At the RPBE on rescaled r2SCAN geometries level, a fluorine interstitial defect in TiSi2 (space group Cmcm, No. 63) (p(HF) = p(H2) = 1 bar, assuming no compound formation) (remark: not checked against measurements) shows a log10 of the solubility in F atoms per host atom (100 °C) of -50.7, a log10 of the solubility in F atoms per host atom (400 °C) of -30.1 and a log10 of the solubility in F atoms per host atom (800 °C) of -20.5.